Formula, Space group, Method, Remark, Result
ThRhSb, F-43m, r2SCAN, -, magnetization M 0.00 μB per atom
Zn₁₅RuO₁₂S₄, "Cm, monoclinic", r2SCAN, the magnetic order is undecided, largest atomic magnetic moment 1.16 μ_B; magnetisation μ0M 0.05 T; energy of the lowest non-ferromagnetic order relative to the ferromagnetic state -5 meV per magnetic atom